{"formula": "NOClF4", "sg": "I4cm", "xc": "r2SCAN+rVV10", "mean Bader basin volume (N) [Å³]": 9.4, "mean Bader basin volume (Cl) [Å³]": 14.4, "mean Bader basin volume (O) [Å³]": 12.1, "mean Bader basin volume (F) [Å³]": 14.5}